Calculated properties

When Al6Rh5Fe (Immm) is calculated with r2SCAN meta-GGA, the magnetic moment per atom is 0.0 Bohr magnetons per atom.